Crystal  Space group  Functional  Remark  Mixing energy relative to Sc₄BiTe₃ and Y₄BiTe₃ in the Cmmm structure [meV/atom]
Y₂Sc₂BiTe₃  Cmmm  LAK  doubtful: it includes the strain energy of another functional's geometry  20.51